low-density a-InGaZnO<sub>4</sub> (ρ = 4.75 g/cm³), Zn atom (bonded to 4 O; 3.61 Å from the defect) (the lower in coupling of 2 such) at interstitial H (charge +1; as a hydroxyl; nearest metals In at 2.6 Å, In at 2.6 Å, Ga at 2.8 Å, Zn at 3.4 Å and In at 3.5 Å) | r2SCAN (remark: such values missed their lab check; a learned potential made the glass) | ⁶⁷Zn quadrupolar coupling constant C_Q: -20.8 MHz | electric field gradient asymmetry parameter: 0.71